Computed values

Tris(acetylacetonato)ruthenium adsorbed on a full inhibitor layer of acetic acid (bound by AcOH + OH* → C2H3O2* + H2O; 0.7 per nm²) on methylated amorphous SiO₂ with 2.8 Si-CH₃/nm² and 1.4 OH/nm² (model of SiOCH) (1.45 nm² periodic slab, gas held at 10 Pa) was studied in transition-state theory on rev-vdW-DF2//r²SCAN+rVV10 (remark: not checked against measurements; crowded by its periodic images; one patch of a glass that a learned potential made; the slab may have a lower form; with estimated vibrations), where its log₁₀ of the equilibrium fractional surface coverage of the undissociated molecule at 250 °C, reactions excluded equals -7.0.